Simulation summary

compound	symmetry	case	theory	result
CsSr6Nb16O32	Pmm2	-	r2SCAN	area-averaged γ of the equilibrium crystal shape (ECS) 0.51 J/m²; percentage area of the main crystallographic form in the equilibrium habit 76 %; flatness of the Wulff polyhedron 5.83; elongation of the equilibrium crystal habit 1.02; sphericity (Wulff construction) 0.57; 5 nm particle formation energy -2.719 eV per atom
Ta8InBi	I4mm	-	r2SCAN+rVV10	area-averaged γ of the equilibrium crystal shape (ECS) 1.00 J/m²; percentage area of the main crystallographic form in the equilibrium habit 70 %; flatness of the Wulff polyhedron 4.25; elongation of the equilibrium crystal habit 1; 5 nm particle formation energy 0.275 eV per atom
KCa6O6(O2)	P21/c	-	r2SCAN	area-averaged γ of the equilibrium crystal shape (ECS) 0.27 J/m²; percentage area of the main crystallographic form in the equilibrium habit 69 %; flatness of the Wulff polyhedron 4.46; elongation of the equilibrium crystal habit 1.03; sphericity (Wulff construction) 0.62; 5 nm particle formation energy -2.662 eV per atom
Li4CaMo3O12	P2/c	-	r2SCAN	area-averaged γ of the equilibrium crystal shape (ECS) 0.40 J/m²; percentage area of the main crystallographic form in the equilibrium habit 51 %; flatness of the Wulff polyhedron 1.33; elongation of the equilibrium crystal habit 1.4; sphericity (Wulff construction) 0.86; 5 nm particle formation energy -2.359 eV per atom
MnBa$_{4}$O$_{6}$	I4/mmm, tetragonal	-	r2SCAN	area-averaged γ of the equilibrium crystal shape (ECS) 0.50 J/m²; percentage area of the main crystallographic form in the equilibrium habit 53 %; flatness of the Wulff polyhedron 1.6; elongation of the equilibrium crystal habit 1; 5 nm particle formation energy -2.614 eV per atom
TiNa$_{2}$As$_{2}$	Ibam, orthorhombic	-	r2SCAN+rVV10	area-averaged γ of the equilibrium crystal shape (ECS) 0.51 J/m²; percentage area of the main crystallographic form in the equilibrium habit 36 %; flatness of the Wulff polyhedron 1.37; elongation of the equilibrium crystal habit 2.13; sphericity (Wulff construction) 0.83; 5 nm particle formation energy -0.584 eV per atom
Tl$_{2}$Ta$_{5}$Te$_{2}$	I4/mmm, tetragonal	-	PBEsol	area-averaged γ of the equilibrium crystal shape (ECS) 0.43 J/m²; percentage area of the main crystallographic form in the equilibrium habit 75 %; flatness of the Wulff polyhedron 5.8; elongation of the equilibrium crystal habit 1; 5 nm particle formation energy 0.004 eV per atom
Ni$_{12}$Li$_{2}$As$_{7}$	P$\bar{6}$, hexagonal	face: (0 0 1)	r2SCAN+rVV10	area-averaged γ of the equilibrium crystal shape (ECS) 1.28 J/m²; percentage area of the main crystallographic form in the equilibrium habit 37 %; flatness of the Wulff polyhedron 1; elongation of the equilibrium crystal habit 1.05; sphericity (Wulff construction) 0.96; 5 nm particle formation energy -0.244 eV per atom